Calculated properties

Task: estimate the r2SCAN+U result for Na5Cr3F14 (P2_1/c) (remark: the magnetic order is undecided).
Answer: net magnetization 0.0 μB per atom
Experimentally, Na5Cr3F14 (chiolite type) has a saturation moment per atom of 0.135 μB.

Task: estimate the r2SCAN+U+rVV10 result for BeWCl5 (C2/m).
Answer: net magnetization 0.0 μB per atom

Task: estimate the r²SCAN result for YSiB2 (Pbam).
Answer: net magnetization 0.0 μB per atom

Q: What does r²SCAN give for NaSrAgC4 (Cmcm)?
A: The net magnetization is 0.0 μB per atom.